First-principles data

Compound & Case & Theory & Remark & Result \\
\hline
elementary step *SiH₄ → *SiH₃ + *H on Si-terminated C54-TiSi₂(111) in the presence of 3.7 preadsorbed N(CH₃)₂ per nm² & surface cell area 1.36 nm² & harmonic transition-state theory on optB88-vdW//rev-vdW-DF2 & the same calculation in rev-vdW-DF2 missed its lab check on clean surfaces' barriers; the barrier may be far too high, as the top wasn't joined to the reactant; no saddle, as the path falls straight to the products & log10 of the backward rate constant in s⁻¹ (300 °C, per site at unit coverages) 5.8; log10 of the reaction probability per collision from the gas (300 °C, if the layer doesn't block it) -6.1 \\
Br₂* → 2 Br* on Si-terminated tetragonal WSi₂(112) & - & harmonic transition-state theory on RPBE//rev-vdW-DF2 & no saddle, as the path falls straight to the products; a reactant or product has no intact minimum & log10 of the backward rate constant in s⁻¹ (300 °C, per site at unit coverages) -4.5 \\
reaction P2* → 2 P* on Ni-terminated δ-Ni2Si(100) (axes b < a < c) & - & harmonic transition-state theory on optB88-vdW//rev-vdW-DF2 & the same calculation in rev-vdW-DF2 missed its lab check on barriers; the surface itself rearranges; the saddle has no imaginary mode on a rigid slab; the barrier may be too low, as DFT didn't follow the whole path & log10 of the backward rate constant in s⁻¹ (300 °C, per site at unit coverages) 5.5 \\
AlI₂* + CuCl* → AlClI₂* + Cu* step on the (001) surface of θ-CuAl₂ with Al termination & - & harmonic transition-state theory on rev-vdW-DF2 & this method missed its lab check on barriers; the surface itself rearranges & log10 of the backward rate constant in s⁻¹ (300 °C, per site at unit coverages) 10.9 \\
elementary step Al(CH₃)Cl₂* + * → AlCl₂* + CH₃* on Ru(0001) & - & harmonic transition-state theory on rev-vdW-DF2 & this method missed its lab check on barriers; no saddle, as the path falls straight to the products & log10 of the backward rate constant in s⁻¹ (300 °C, per site at unit coverages) 10.3; log10 of the reaction probability per collision from the gas (300 °C) 0.0 \\
reaction Ti(N(CH3)2)4* → Ti(CH3NCH2)(N(CH3)2)3* + H* on Al-terminated γ-TiAl(110) & - & harmonic transition-state theory on RPBE//rev-vdW-DF2 & DFT didn't follow the whole path & log10 of the backward rate constant in s⁻¹ (300 °C, per site at unit coverages) 5.4; log10 of the reaction probability per collision from the gas (300 °C) -25.7 \\
the reaction SiCl2I2* → SiClI2* + Cl* on Si-terminated PtSi(011) (axes b < a < c) & - & harmonic transition-state theory on r²SCAN+rVV10//rev-vdW-DF2 & the same calculation in rev-vdW-DF2 missed its lab check on barriers; a bond is so stretched that an adsorbate may be little more than its pieces; further bonds break past the saddle & log10 of the backward rate constant in s⁻¹ (300 °C, per site at unit coverages) -8.9 \\
H transfer to the surface, SiH₂OC(CF₃)(CHC(CF₃)(O))* → SiHOC(CF₃)(CHC(CF₃)(O))* + H*, on Rh(111) & - & harmonic transition-state theory on RPBE//rev-vdW-DF2 & no saddle, as the path falls straight to the products; a reactant or product has no intact minimum; further bonds break past the saddle & log10 of the backward rate constant in s⁻¹ (300 °C, per site at unit coverages) 11.4 \\